ωB97M-V/SMD//B3LYP-D4 gives the process HF + Si(OH)3(OGe(OH)3) → SiF(OH)3 + Ge(OH)4 in the aqueous phase (1 M in pure H2O, no dissociation, no explicit solvent waters) (remark: checked against only a few measurements; the continuum hydrates HF too weakly) a free-energy change ΔG from reactants to products at 25 °C of -38.8 kJ mol⁻¹ and an electronic energy of reaction of -24.8 kJ mol⁻¹. r²SCAN-D4//ωB97X-D3(BJ) predicts that the Ag⁻ + I channel of DEA to gaseous AgI (remark: not checked against measurements; includes a large, rough spin-orbit shift) has a thermodynamic energy threshold E_thr at 0 K of 1.21 eV. DFT-PBEsol gives 3-atom titanium cluster on the (110) surface of tantalum (lowest-energy geometry found, no chemical reaction with the support) (remark: the same calculation in r2SCAN+rVV10 missed its lab check) an energy gain per atom on clustering of isolated adatoms (positive if clustering is favourable) of 0.35 eV, a detachment energy of one atom to an isolated adatom of 0.66 eV, an energy per atom relative to the bulk metal of 0.14 eV and an Eb/n relative to isolated gas-phase atoms (positive = bound) of 5.68 eV. DFT-r2SCAN predicts that polar orthorhombic (Pca21) Hf0.5Zr0.5O2 with Be on 9.38% of the cation sites and compensating vacancies on 4.69% of the O sites (stress-free, one quasi-random Zr15Hf14Be3O61 cell) (remark: not checked against measurements) has a K_VRH of 190 GPa and a shear modulus (Voigt–Reuss–Hill average) of 88 GPa.